Mg2RhBiO6 in R3, titanium substituting for rhodium (Ti_Rh), 1 out of 4 / DFT-HSE06 (remark: doubtful: it includes the strain energy of another functional's geometry) / energy of substitution: -6.4 eV
Mn3FeZn2Al2 in Fmmm / DFT-PBEsol / B_0: 141 GPa
Ga3Al4P7 in R3, neutral phosphorus-on-gallium antisite defect (P_Ga), 28-atom simulation cell, with respect to the elemental phases / DFT-HSE06 / defect formation energy: 3.2 eV
Ni4Ag3In3 in P-3m1, neutral nickel-site vacancy (V_Ni) (site 2 of 2), 30-atom simulation cell, with respect to the elemental phases / DFT-PBEsol / defect formation energy: 0.1 eV